DFT results

Formula & System & Functional & Remark & ²⁷Al isotropic hyperfine coupling constant [MHz] & b(²⁷Al) = (A$_∥$ − A$_{iso}$)/2 [MHz] \\
\hline
AlN & $\mathrm{Hf_{Al}}$–$\mathrm{Hf_{Al}}$ center, charge -1, spin 1/2, about Cs symmetry, nucleus: Al with 4 N at 1.86 to 1.90 Å, 3.14 Å from the atom with the most spin, mean of 2 alike & PBEsol on HSE06 geometries & the isotropic part lacks core polarization & 11.0 & 0.20 \\